First-principles data

With PET-OMat-S (machine-learned potential), we obtain for ZnO (zinc oxide) [P4₂/mnm] a wavenumber of the lowest-lying optical phonon at the Brillouin zone centre (negative if imaginary) of 55.04 1/cm.
With GGA-PBEsol, we obtain for ordered Sc₀.₂₅Ga₀.₂₅Al₀.₅N [P4̄2m] ((001) in-plane biaxial strain of +1.6%, no out-of-plane cell relaxation) a wavenumber of the lowest-lying optical phonon at the Brillouin zone centre (negative if imaginary) of 204.5 1/cm and a one-third of the trace of the high-frequency dielectric tensor of 5.774.